PtSnS$_3$Se (space group No. 8) by HSE06+D3(BJ) (remark: without LO-TO splitting) -> highest Γ-point phonon frequency 350 cm-1
A-type La$_2$O$_3$, +1.5% axial strain along [1-100] at fixed cross-section by HSE06 -> theoretical E$_{gap}$ 5.2 eV [expt.: unstrained La2O3 (P-3m1): band gap = 5.4 eV]
GaZn$_2$Sc$_3$ (space group No. 164) by HSE06 -> bulk modulus B 81 GPa
Al$_3$Cu$_3$Pt$_2$ (space group No. 189) by PBEsol -> electron-phonon resistivity at 300 K 12 micro-ohm cm
CuTaMg$_2$ (space group No. 139) by r²SCAN -> DOS near E$_F$ (about ±0.2 eV) 0.537 states/eV per atom
Al$_6$Mn$_3$VNb$_2$ (space group No. 44) by r²SCAN -> average volume per atom 14 Å3/atom
Sn$_3$NO$_4$F$_3$ (space group No. 146) by HISS -> theoretical E$_g$^dir 3.326 eV
LuBa$_2$O$_3$Br (space group No. 129) by MACE-MPA-0+D3(BJ) (machine-learned potential) -> lowest zone-centre optic mode frequency (negative when imaginary) 28.30 cm-1
ordered Ga$_{0.5}$Al$_{0.5}$N (space group No. 25) by vdW-DF-cx (remark: doubtful: it includes the strain energy of another functional's geometry) -> ΔH$_f$ -1.1 eV per atom
ordered Na$_2$Se$_{0.75}$S$_{0.25}$ (space group No. 221) by PET-OMat-S (machine-learned potential) -> Tr(κ$_L$)/3 at 300 K 2.655 W m⁻¹ K⁻¹, Tr(κ$_L$)/3 at 300 K with zero isotopic mass variance 2.675 W m⁻¹ K⁻¹
NiCaF$_6$ (space group No. 148), +4.5% axial strain along [1-100] at fixed cross-section by DD-r²SCANH -> theoretical E$_g$^dir 6.855 eV
BaN6 (space group Fddd) by optPBE-vdW -> average electron effective mass 0.84 m_0
TiNi2Al (space group P63/mmc) by OFR2 -> average volume per atom 13 Å3/atom
Cd$_6$TeS$_5$ (space group No. 1) by HSEsol -> theoretical E$_{gap}$ 0.9 eV
BN (space group No. 42), shear strain of +5.4% between the [001] and [010] directions by LDA -> lowest zone-centre optic mode frequency (negative when imaginary) 729.9 cm-1
NaLi2AgI4 (space group I-42m) by HSE06 -> theoretical E$_{gap}$ 4.2 eV